Computed values

NaRbTeBr4Cl2 (space group C2, #5) | HSE12 | elastic Debye temperature θ_D 105.4 K
TaHfSi (space group P4/nmm, #129) | MS2 | mean atomic volume 17.5 Å^3/atom
InCaAsO (space group P6_3mc, #186) | DFT (PBEsol) | formation energy from the elements -1.44 eV/atom
Ba2SrY (space group Pmmm) | DFT (r2SCAN) | mean atomic volume 50.2 Å^3/atom
CdAgCl3 (space group C2/m, #12) | DFT (r2SCAN) | shear modulus (VRH average) 8.04 GPa | VRH Young's modulus 22.03 GPa | Hill-averaged Poisson ratio 0.370 | v_L (polycrystal) 2.986 km s⁻¹ | v_t (polycrystal) 1.355 km s⁻¹ | elastic Debye temperature θ_D 156.0 K
Zn4CsP2As (space group P4/mmm, #123) | DFT (PBEsol) | formation energy from the elements -0.28 eV/atom
Bi2O2S (space group P-3m1), +2% biaxial strain in the (0001) plane | SOGGA11 (remark: without LO-TO splitting) | highest phonon wavenumber at q = 0 (without LO–TO splitting) 383 cm-1
vanadium monoxide (space group P4/nmm, #129) | DFT (LDA) | lowest optical-branch frequency at the BZ center (negative for an imaginary mode) 143.1 cm-1
B2PSb (space group R3m, #160), (0001)-plane biaxial strain: +1.5% | hybrid DFT (HSE06) | computed minimum vertical band gap 2.009 eV
ordered GaP0.25As0.25Sb0.5 (space group Pmm2, #25), +1.5% uniaxial deformation along [010] | hybrid DFT (HSE06) | computed minimum vertical band gap 0.619 eV | energy difference ΔE with respect to the unstrained lattice 1.857 meV/atom | uniaxial stress (+ tensile, − compressive) 1.566 GPa
Cu2C4N2H4IBr (space group P1, #1) | r2SCAN+D4 (remark: doubtful: it includes the strain energy of another functional's geometry) | formation energy from the elements -0.15 eV/atom
CdCa2SO6 (space group R-3, #148) | hybrid DFT (HSE06) | computed band gap 3.78 eV
zincblende cadmium sulfide (space group F-43m, #216), -1% uniaxial deformation along [001] | PBEsol on HSE06 bands+SOC | spherically averaged electron mobility μ_n (300 K) 413.8 cm² V⁻¹ s⁻¹ | electron mobility μ_e in the loading direction at T = 300 K 411.2 cm² V⁻¹ s⁻¹ | electron mobility μ_e at 300 K averaged over directions normal to the stress axis 415.1 cm² V⁻¹ s⁻¹ | directionally averaged hole mobility at 300 K 31.42 cm² V⁻¹ s⁻¹ | longitudinal hole mobility μ_h (along the stress, T = 300 K) 33.91 cm² V⁻¹ s⁻¹ | mean transverse hole mobility μ_h (⊥ loading axis, T = 300 K) 30.18 cm² V⁻¹ s⁻¹ [experiment: unstrained CdS (sphalerite, F-43m): electron mobility = 20 cm²/(V s); unstrained CdS (wurtzite, P63mc): hole mobility = 50 cm²/(V s) (300 K)]
Ag2CaSiS4 (space group I222, #23) | hybrid DFT (HSE06) | mean atomic volume 21.5 Å^3/atom
zincblende aluminum antimonide, -1% uniaxial deformation along [110] | DFT (r2SCAN) | energy difference ΔE with respect to the unstrained lattice 0.796 meV/atom | uniaxial stress (+ tensile, − compressive) -0.871 GPa
InAl4SbAs4 (space group R3m), +0.5% biaxial strain in the (11-20) plane | hybrid DFT (HSE06) | computed minimum vertical band gap 1.263 eV | energy difference ΔE with respect to the unstrained lattice 0.552 meV/atom | ⟨σ_∥⟩ (tension positive) 0.698 GPa
Cu3Ir4 (space group R3, #146) | DFT (r2SCAN) | crystallographic density D_x 17.20 g/cm^3 | average nearest-neighbor distance 2.616 angstrom | lattice constant a 6.999 angstrom | c-axis lattice parameter 6.548 angstrom | mean Ir-site bond distance (CN = 12) 2.656 angstrom
CuIr2Ta (space group I4/mmm, #139), (001)-plane biaxial strain: -1.6% | DFT (r2SCAN) | mean atomic volume 14.3 Å^3/atom
BaSrCaB2O6 (space group Cm) | DFT (r2SCAN) | average electronic part of the relative permittivity 3.127 | orientationally averaged refractive index in the long-wavelength limit 1.768
ZrCa6Se2S6 (space group Fm-3m, #225) | hybrid DFT (HSE06) | computed band gap 3.07 eV
ordered Mg0.25Hg0.125Zn0.625Te (space group P3m1, #156) | DFT (r2SCAN) | electron effective mass 0.11 m_e
δ-SnAu, (0001)-plane biaxial strain: +1.2% | PBEsol+SOC | DOS near E_F (about ±0.2 eV) 0.344 states/eV per atom | mean Fermi velocity ⟨v_F⟩ 11.00 10⁵ m/s
ordered Sc0.4In0.4Al0.2N (space group R3m, #160), pressurized to 2 GPa | PET-OMAD-S (machine-learned potential) | mean atomic volume 11.0 Å^3/atom
Zn2Au2La (space group I4/mmm, #139), +1.5% uniaxial deformation along [001] | MACE-MPA-0 (machine-learned potential) (remark: without LO-TO splitting) | highest phonon wavenumber at q = 0 (without LO–TO splitting) 139 cm-1
CaPtTe (space group I41md) | WC | formation energy from the elements -0.97 eV/atom
Fe3MoSi2 (space group P4/mmm, #123), uniaxial strain ∥ [001]: +1.6%, transverse dimensions constant | DFT (PBEsol) (remark: without LO-TO splitting) | highest phonon wavenumber at q = 0 (without LO–TO splitting) 420 cm-1
Ti2Ta3CN4 (space group P-6m2, #187), lattice fixed to that of Ta3V2CN4 | SCAN | magnetization M 0.13 Bohr magnetons per atom
hexagonal yttrium disilicide, +1.2% uniaxial deformation along [1-100] | DFT (r2SCAN) | ⟨ε_⊥⟩ -0.936 %
AlPbAgTe3 (space group Cm, #8) | DFT (r2SCAN) | lowest optical-branch frequency at the BZ center (negative for an imaginary mode) 27.07 cm-1
ordered Ba0.5Ca0.5InAlTe4 (space group P422, #89) | hybrid DFT (HSE06) | computed minimum vertical band gap 1.717 eV
Pd3TeS4Se (space group R3, #146) | rVV10 | mean atomic volume 19.9 Å^3/atom
Bi2Sr2Ba2O (space group I4/mmm, #139) | vdW-DF3-opt1 | mean atomic volume 34.1 Å^3/atom